Computed values

With PBEsol, we obtain for NaSn3 (space group Pm-3m) (uniaxially strained by -1.2% along [001]) a calculated band-gap energy of 0.0 eV.

With HSE06, we obtain for CuAlCr4S8 (space group F-43m) a calculated band-gap energy of 1.5 eV.

With LDA, we obtain for CoIrGeSi (space group Pmn2_1) a calculated band-gap energy of 0.0 eV.

Calculations on KLaSn2O6 (space group I-42m) with revPBE yield a calculated band-gap energy of 1.5 eV.

With PBEsol, we obtain for CaTiNP (space group R3m) (at the lattice parameters of CaHfNP) a calculated band-gap energy of 0.0 eV.

As measured, Si0.5Ge0.5 (alloy, amorphous) has an optical gap of 1.43 eV (film, hydrogenated a-Si,Ge:H, about 50 at.% Ge, magnetron sputtered, Tauc plot). Calculations on ordered Si0.5Ge0.5 (space group Pmna) with PBEsol yield a calculated band-gap energy of 0.4 eV.

Calculations on Ga3N2As (space group I-4m2) (under biaxial strain of -1.5% in the (100) plane) with AM05 yield a calculated band-gap energy of 0.0 eV.

Calculations on ordered Sn0.2Si0.8C (space group P3m1) (under biaxial strain of +0.75% in the (0001) plane) with LDA yield a calculated band-gap energy of 0.9 eV.

Calculations on ordered Ge0.5Si0.5N (space group Ima2) (pressurized to 2.5 GPa) with PBE yield a calculated band-gap energy of 1.7 eV.

Calculations on Al4PN3 (space group P-43m) with HSEsol (remark: doubtful: the step to a band edge, which was taken from another method's bands, may not hold here) yield a calculated band-gap energy of 0.5 eV.

With HSE06@PBE, we obtain for ordered NaTa0.5Nb0.5S3 (space group R3) a calculated band-gap energy of 2.0 eV.

With PBEsol, we obtain for rock-salt yttrium antimonide (at the lattice parameters of YBi) a calculated band-gap energy of 0.0 eV.

With WC, we obtain for RuCoSi4 (space group R-3m) (pressurized to 20 GPa) a calculated band-gap energy of 0.0 eV.

In the lab, GeO2 (rutile, P42/mnm) shows an optical gap of 5.35 eV (direct-allowed transition). With PBE0, we obtain for germanium dioxide (GeO2) (space group I4_1/amd) a calculated band-gap energy of 5.0 eV.

With HSE06@PBE, we obtain for GeSi2N4 (space group P21/m) (+1% biaxial strain in the (001) plane) a calculated band-gap energy of 5.3 eV.

Measurements on Nb2O5 (phase not stated) find a band gap of 3.4 eV (n-type). With PBE, we obtain for B-niobium pentoxide (uniaxially strained by -0.5% along [100]) a calculated band-gap energy of 2.5 eV.